DFT results

LaMn<sub>2</sub>SbBi (space group No. 156) by LDA → density of states within about 0.2 eV of the Fermi energy 0.680 states/eV per atom, DOS spin polarization near E<sub>F</sub> 6.86 %, largest atomic spin magnetic moment 3.313 μB
W<sub>7</sub>Nb (space group No. 115), under uniaxial strain of +0.8% in the [100] direction by LAK (remark: doubtful) → density of states within about 0.2 eV of the Fermi energy 0.461 states/eV per atom
LiIn<sub>3</sub> (space group No. 221), fixed YIn<sub>3</sub> cell by GGA-PBE (remark: doubtful) → density of states within about 0.2 eV of the Fermi energy 0.497 states/eV per atom, mean Fermi speed 10.11 10⁵ m/s
ordered Cu<sub>2</sub>Sb<sub>0.5</sub>As<sub>0.5</sub> (space group No. 99), under uniaxial strain of -1% in the [100] direction by AM05 → density of states within about 0.2 eV of the Fermi energy 0.308 states/eV per atom